Within MACE-MPA-0 (machine-learned potential), Cu3ZnO4 in Cmmm is found to have an energy of formation of -0.75 eV/atom.

ordered In0.5Ga0.5AlO3 in R3 (88% unlike-species pairs, R3 ordering) was studied in BLYP+D3 (remark: doubtful: it includes the strain energy of another functional's geometry), where its energy of formation equals -2.51 eV/atom.